First-principles data

Within r2SCAN+SOC, rhombohedral La₂YSc(112̄0) [R3m] (film 7.0 angstroms in thickness) (remark: doubtful: it includes the strain energy of another functional's geometry) is found to have a surface energy of 0.91 J/m². Within optB88-vdW, monoclinic Pt₄Pd₃Sb [C2/m] is found to have a density of states within about 0.4 eV of the Fermi level of 1.009 states/eV per atom. Sc5Cu4Al [P4/mmm] was studied in r2SCAN, where its density of states within about 0.2 eV of the Fermi level equals 0.634 states/eV per atom. Zn3TeSe2 [I212121] was studied in HSE06 (remark: doubtful: it includes the strain energy of another functional's geometry), where its energy of mixing from ZnTe and ZnSe in the P6422 structure equals 20.75 meV/atom. Within PBEsol, Hf2Zr2SO5 [P1] is found to have a calculated band gap of 0.00 eV. Within r2SCAN, the (110) surface of TiV4Pt5 [P4/mmm] (5.7 Å film) (remark: doubtful) is found to have a magnetic moment of 0.98 μB per atom. Sn incorporated on the Ta sublattice (SnTa) in monoclinic LaTaO₄ (substituted fraction x = 1/4) was studied in SevenNet-0 (machine-learned potential), where its substitution energy equals 6.00 eV. Ga incorporated on the Al sublattice (GaAl) in D019 YAl₃ (substituted fraction x = 1/18) was studied in PBEsol, where its substitution energy equals -0.21 eV. The (110) surface of YPtPdIn [F-43m] (9.5 Å film) was studied in PBEsol, where its surface energy equals 1.13 J/m². A neutral Ga antisite on the P site (GaP) (site 2 of 5) in rhombohedral Ga₈P₅As₃ [R3m] (simulation box of 48 atoms) was studied in LDA (remark: doubtful: the moment doesn't fit the electron count, so bands are partly filled on this k-mesh), where its calculated widest gap near the Fermi level equals 0.331 eV and its calculated gap between filled and empty levels equals 0.000 eV. orthorhombic Rh₃Co₄ [Imm2] was studied in PBEsol, where its density of states within about 0.4 eV of the Fermi level equals 1.431 states/eV per atom, its spin polarisation near the Fermi level equals -15.92 % and its largest spin moment on one atom equals 1.730 μB. Within HSE06, V4InC2Sb [P-6m2] is found to have a density of states within about 0.4 eV of the Fermi level of 0.474 states/eV per atom. hexagonal FePt₂(101̄0) [P6̄2m] (film 6.4 angstroms in thickness) was studied in HSE06 (remark: doubtful: it includes the strain energy of another functional's geometry), where its surface energy equals 1.76 J/m². The (0001) surface of CmCl3 [P63/m] (10.3 Å film) was studied in PBEsol, where its surface energy equals 0.40 J/m². The (100) surface of HgSe [Pmn21] (7.9 Å film) was studied in LDA (remark: doubtful: a label or description may not fit the structure that was computed), where its ionization energy equals 5.24 eV. In the lab, HgSe (F-43m) shows an ionisation energy of 5.8 eV (photoelectric threshold). Within r2SCAN, orthorhombic Fe₄PtNi [Pmmm] (remark: doubtful: it relaxed to a cell whose proportions differ from the given one's by over 8%) is found to have a lowest optical phonon at the zone centre (negative if imaginary) of 102.3 cm⁻¹. Within r2SCAN+SOC, orthorhombic Ca₂Rh₄InSb₃ [C222] is found to have a density of states within about 0.4 eV of the Fermi level of 0.554 states/eV per atom. Within LDA, a neutral Sn antisite on the Pt site (SnPt) (11-fold site) in tetragonal Pt₅AlSn [P4/mmm] (28-atom supercell, elemental reference states) (remark: doubtful: it includes the strain energy of another functional's geometry) is found to have a formation energy of -0.44 eV. tetragonal La₂AlInO₂ [P4mm] was studied in MACE-MPA-0 (machine-learned potential), where its volume equals 22.9 Å³ per atom. Within LDA, UMoB4 [Cmmm] is found to have a density of states within about 0.4 eV of the Fermi level of 0.801 states/eV per atom. Within LDA (VWN), orthorhombic MgAgO₂ [Cmmm] is found to have a density of states within about 0.4 eV of the Fermi level of 0.274 states/eV per atom. A neutral C vacancy (next to 6 Ti) in Ti5TaAl2C4 [P-3m1] (48-atom cell, from the pure elements) was studied in PBEsol, where its formation energy equals 2.45 eV. Cu incorporated on the Co sublattice (CuCo) in B2 CoAl (substituted fraction x = 1/16) was studied in optB88-vdW (remark: doubtful: it includes the strain energy of another functional's geometry), where its substitution energy equals 1.09 eV. Within BEEF-vdW, Lu incorporated on the Sn sublattice (LuSn) in cubic BaSnO₃ [Pm3̄m] (substituted fraction x = 1/8) is found to have a substitution energy of -3.70 eV. trigonal HfZrBiSb [P3̄m1] was studied in HSE06, where its density of states within about 0.4 eV of the Fermi level equals 0.304 states/eV per atom. Within PBEsol, D019 Fe₃Ga(101̄0) (film 4.4 angstroms in thickness) is found to have a work function of 4.82 eV. monoclinic TaMo₁₀ [C2/m] was studied in EAM (force field), where its lowest optical phonon at the zone centre (negative if imaginary) equals 133.1 cm⁻¹. Within r2SCAN, a neutral H interstitial in Cs3H2Br [P-3m1] (24-atom cell, from the pure elements) is found to have a formation energy of 0.92 eV. Within HSE06, trigonal NaAg₂TlSe₂ [P3̄m1] (remark: doubtful) is found to have a hole mass (harmonic mean over directions) of 0.691 m_e. tetragonal BaAu₂GaAl(100) [I4̄m2] (film 6.7 angstroms in thickness) was studied in WC, where its density of states within about 0.2 eV of the Fermi level equals 0.499 states/eV per atom. monoclinic NiCo₂Se₄(001) (film 10.5 angstroms in thickness) was studied in r2SCAN, where its density of states within about 0.2 eV of the Fermi level equals 0.886 states/eV per atom. Within PBEsol, the (001) surface of CrCo2 [Cmcm] (9.8 Å film) (remark: doubtful) is found to have a mean distance to the nearest neighbour of 2.373 Å, a distance between the film's outermost nuclei of 7.832 Å and a shortest distance between two atoms of 2.332 Å.